Computed values

* MnFeCo3Ni3 (space group Pmmm), Cu substituting for Mn, 1 in 4: r2SCAN (remark: doubtful: the cells may differ in a second way, such as a distortion that only some of them made, so their differences needn't come from the stated change) substitution energy E_sub 0.86 eV
* Na4NpO5 (space group I4/m), Cl on the O site (6-fold site), site fraction 1/15: r2SCAN (remark: doubtful: the cell isn't fully relaxed) total magnetic moment per cell 4 μ_B, maximum local spin moment 1.724 μ_B
* Ti2Ni2Ga (space group P4/mbm): MACE-MPA-0 (machine-learned potential) (remark: without LO-TO splitting) maximum zone-center phonon frequency (no LO-TO splitting) 266 cm⁻¹
* ordered In0.125Ga0.75Al0.125P (space group P1), neutral P vacancy (site 4 of 8), relative to the pure elements, supercell of 32 atoms: MACE-MPA-0 (machine-learned potential) energy of formation 1.90 eV